First-principles data

With ωB97X-D3(BJ), we obtain for the bimolecular oxidative-addition reaction between RhCl₃(g) and H₂O(g) producing RhH(OH)Cl₃(g) (remark: a ground state's spin is unsure) a Rh partial charge in the first reactant (Hirshfeld scheme) of 0.47 e.